Computed values

[r2SCAN+rVV10//rev-vdW-DF2] Rh(CH2CHCH2)3* dissociation to Rh(CH2CHCH2)2(CH2CHCH)* + H* at the (211) surface of rhodium (remark: this method puts whole depositions too far uphill; the slab's lower magnetic state isn't used): energy of reaction with all species adsorbed separately = -0.64 eV
[optB88-vdW//rev-vdW-DF2] reaction CoH(tmeda)Cl* + H* → Co(tmeda)Cl* + H2* on Al/Co-terminated CoAl(110), tmeda: tetramethylethylenediamine (remark: this method puts whole depositions too far uphill; the program warned about an electronic state): energy of reaction with all species adsorbed separately = 1.30 eV
[RPBE//rev-vdW-DF2] reaction C2H4* → 2 CH2* on Al-terminated γ-TiAl(110) (remark: not checked against measurements): energy of reaction with all species adsorbed separately = -0.92 eV
[optB88-vdW//rev-vdW-DF2] CH3C(CH)O* dissociation to CH3CCH* + O* at the (110) surface of molybdenum (remark: not checked against measurements): energy of reaction with all species adsorbed separately = -2.29 eV
[HSE06-D3(BJ)//r2SCAN+rVV10 with a CCSD(T) cluster correction] a-SiO2 with 4.1 Si-CH3 groups/nm², etch step (*O)2Si(CH3)2 + HF(g) → (*O)SiF(CH3)2 + *OH (HF breaking the Si-O back bond), reacting Si: initial d(Si-O) = 1.64, 1.65 Å, d(Si-C) = 1.84, 1.85 Å, 1.65 Å bond broken, 1.45 nm² supercell (remark: not checked against measurements; may include the release of crowding strain; one patch of a glass that a learned potential made; one site of one small amorphous model): energy change on forming the product from the separated reactants = -0.22 eV
[r2SCAN+rVV10//rev-vdW-DF2] SiCl(CH3)2(a) → SiClCH3(a) + CH3(a) on the iridium (111) surface (remark: not checked against measurements): energy of reaction with all species adsorbed separately = -0.38 eV
[rev-vdW-DF2] TaBr5* + AlH2* -> TaBr4* + AlH2Br* on Al-terminated Al3Ta (110) (remark: this method puts whole depositions too far uphill): energy of reaction with all species adsorbed separately = -1.68 eV
[r2SCAN on r2SCAN+rVV10 geometries] amorphous Y2O3, reaction Y-O + HF → Y-F + H-O of one molecule with one Y-O bond, at one 2.25 Å bond picked as typical, with the attacked Y bonded to 6 O, and the leaving O to 4 Y at angles of 97°, 100° and 149° to the bond (remark: the same calculation in r2SCAN+rVV10 missed its lab check on reaction energies; a learned potential made the glass; other bonds change too; the search is unsure in glasses with a metal; the molecule falls apart with no barrier; the attacked bond doesn't fully break): overall reaction energy from the free gas molecule and guest-free glass to the product (negative if downhill) = -0.65 eV
[optB88-vdW//rev-vdW-DF2] loss of one H atom from adsorbed CH2C(O)CHC(CH2)O to the Ru(0001) surface, leaving CH2C(O)CHC(CH)O* and H*, at a CO precoverage of 3.9 per nm², 1.02 nm² surface supercell (remark: not checked against measurements): energy of reaction with all species adsorbed separately = 0.47 eV
[optB88-vdW//rev-vdW-DF2] Co(CO)2(NO)(a) → Co(CO)(NO)(a) + CO(a) on the cobalt (0001) surface (remark: this method puts whole depositions too far uphill; a ligand is bound by another atom than usual): energy of reaction with all species adsorbed separately = -0.23 eV
[rev-vdW-DF2] the reaction CH3CH(CH3)OH* → CH3C(CH3)OH* + H* on Ni(111) (remark: not checked against measurements): energy of reaction with all species adsorbed separately = 0.13 eV
[r2SCAN on r2SCAN+rVV10 geometries] GeS2 in the amorphous state, reaction Ge-S + HF → Ge-F + H-S of one molecule with one Ge-S bond, single typical site: bond length 2.23 Å, Ge under attack with 4 S neighbors, departing S with 2 Ge neighbors and a bond angle of 109° (remark: the same calculation in r2SCAN+rVV10 missed its lab check on reaction energies; a learned potential made the glass): overall reaction energy from the free gas molecule and guest-free glass to the product (negative if downhill) = 0.33 eV